First-principles data

Task: estimate the r2SCAN meta-GGA result for Y2VPt3 [R-3m].
Answer: net magnetic moment μ 0.42 μB per atom